First-principles data

When interstitial H (charge -1; 4.5 Å into the Al0.25Ga0.75N from the interface at the N face (000-1) of Al0.25Ga0.75N; nearest its centre are H at 0.0 Å, Al at 1.7 Å and Al at 1.8 Å) in a stack of Al<sub>0.25</sub>Ga<sub>0.75</sub>N with SiO<sub>2</sub> films on its polar faces is calculated with PBEsol on HSE06 geometries (remark: atoms' shifts narrowly missed their lab check; one small model of the interface), the initial-state Ga 2p binding energy shift due to the defect, for a single atom 3.7 Å from the defect centre is -0.42 eV.
We ran PBEsol on HSE06 geometries on an O vacancy (charge 0; 0.9 Å into the amorphous InGaZnO4 from the interface; nearest its centre are Ga at 1.5 Å, Ga at 1.8 Å and O at 2.2 Å) in a stack of amorphous HfO2 on amorphous InGaZnO4 (remark: atoms' shifts narrowly missed their lab check; one small model of the interface) and found that its initial-state Ga 2p binding energy shift due to the defect, for a single atom 1.5 Å from the defect centre is 0.45 eV, its initial-state Ga 2p binding energy shift due to the defect, for a single atom 1.8 Å from the defect centre is 0.29 eV, its initial-state O 1s binding energy shift due to the defect, for a single atom 2.2 Å from the defect centre is -0.20 eV, its initial-state Hf 4f binding energy shift due to the defect, for a single atom 2.3 Å from the defect centre is -0.03 eV, its initial-state O 1s binding energy shift due to the defect, for a single atom 2.4 Å from the defect centre is 0.16 eV and its initial-state Ga 2p binding energy shift due to the defect, for a single atom 2.4 Å from the defect centre is 0.10 eV.
When N on O's site with added H (charge +6; 1.6 Å into the amorphous InGa3Zn2O8 from the interface; nearest its centre are O at 1.2 Å, N at 1.7 Å and H at 1.7 Å) in a stack of amorphous Al<sub>2</sub>O<sub>3</sub> on an amorphous InGa<sub>3</sub>Zn<sub>2</sub>O<sub>8</sub> substrate is calculated with PBEsol on HSE06 geometries (remark: atoms' shifts narrowly missed their lab check; one small model of the interface; includes a wider rearrangement of the stack; an unsure alignment), the initial-state Ga 2p binding energy shift due to the defect, for a single atom 3.0 Å from the defect centre is 0.75 eV, the initial-state Ga 2p binding energy shift due to the defect, for a single atom 3.3 Å from the defect centre is 0.79 eV, the initial-state O 1s binding energy shift due to the defect, for a single atom 3.6 Å from the defect centre is 0.78 eV, the initial-state In 3d binding energy shift due to the defect, for a single atom 3.6 Å from the defect centre is 0.59 eV, the initial-state Zn 2p binding energy shift due to the defect, for a single atom 3.6 Å from the defect centre is 1.13 eV and the initial-state O 1s core-level shift (CLS) in binding energy due to the defect for a single atom at 4.0 Å from its centre (lower in value of 2 inequivalent sites there) is 0.51 eV.